HSEsol predicts that triclinic Zn$_8$Cd$_3$BaTe$_{12}$ in P1 has an atomic volume of 30.6 Å3/atom. r2SCAN gives monoclinic HfMg$_2$O$_4$(100) in C2/m a surface formation energy of 0.82 J/m^2. r2SCAN+rVV10 predicts that orthorhombic Cu$_2$Y$_7$Te$_2$ in Imm2 has a G of 32 GPa and a Young's modulus of 82 GPa. DD-RSH-CAM with spin-orbit coupling gives tetragonal In$_2$GeSe in I$\bar{4}$2d a theoretical DD-RSH-CAM E$_g$(min. direct) − E$_g$(fundamental) of 0.00 eV. r2SCAN gives CuAu-ordered AlInAs$_2$(112) in P$\bar{4}$m2 a r2SCAN E$_{ads}$(NH$_3$, molecular) of -1.53 eV. HSE06 predicts that Al2BiP in I-42d has a theoretical lowest direct bandgap of 1.46 eV, a theoretical band gap in the presence of spin-orbit coupling of 1.18 eV, a density ρ of 4.80 g cm⁻³ and a formation energy ΔE$_{cp}$ relative to the most competing phases of 58 meV per atom. r2SCAN+rVV10 gives rhombohedral diindium trisulfide(0001) in R$\bar{3}$c (atoms: as cut, against: CdTe) a VBM depth below vacuum (semi-local functional) of 5.04 eV and a depth of the conduction band minimum below the vacuum level in semilocal DFT of 3.96 eV. r2SCAN gives monoclinic Co$_2$Tb$_3$Ge$_4$(001) in C2/m (remark: on the Tb side of (001), O next to Tb, H to Co and Tb) a r2SCAN E$_{act}$ for H$_2$O_ads dissociation of 0.10 eV, a r2SCAN dissociative adsorption energy of H$_2$O (adjacent fragments) of -2.46 eV and a r2SCAN transition-state energy for H$_2$O dissociation of -0.815 eV.